Simulation summary

[PET-OMat-S (machine-learned potential)] trigonal SrNi2As2 in P-3m1: volume = 19.7 Å³/atom
[GFN1-xTB (tight binding)] orthorhombic InGa2N3 in Imm2, +1% biaxial strain in the (100) plane: volume = 14.3 Å³/atom